| Compound | Space group | Functional | Calculated direct gap E_g,dir [eV] |
|---|---|---|---|
| rhombohedral Pb₃GeO₈ | No. 148 | HSE06 hybrid DFT | 0.467 |